First-principles data

compound & symmetry & theory & result \\
\hline
LaZnGe & Imma & vdW-DF2 & average DOS within approximately ±0.2 eV of the Fermi level 0.708 states/eV per atom \\
Y$_2$AsTe & R3m & r²SCAN+SOC & average DOS within approximately ±0.2 eV of the Fermi level 0.501 states/eV per atom; mean Fermi velocity ⟨v$_F$⟩ 3.900 10⁵ m/s \\
LaHgSi & I4$_1$md & r²SCAN & average DOS within approximately ±0.2 eV of the Fermi level 0.530 states/eV per atom \\
MgRhPtAl & F$\bar{4}$3m & HSEsol & average DOS within approximately ±0.2 eV of the Fermi level 0.309 states/eV per atom; mean Fermi velocity ⟨v$_F$⟩ 6.021 10⁵ m/s \\